Calculated properties

Within r2SCAN on r2SCAN+rVV10 geometries, a Ru atom (bonded to 10 C) of intact adsorbed (2,4-dimethylpentadienyl)(ethylcyclopentadienyl)ruthenium on (0001) face of ruthenium with 25% of its hcp hollows filled by oxygen in a 2×2 superstructure (at a coverage of 0.99/nm²) is found to have a Q_Bader of Ru (ground state) of 0.69 e, a Ru Bader charge (core-hole state, incl. hole charge) of 0.38 e and a Bader electrons gained by the adsorbate upon core-hole creation (overestimates the charge transfer) of 0.76.